DFT results

Fe2Au4Pd3 (C2/m) was studied in TASK, where its magnetic moment equals 0.8 μ_B/atom.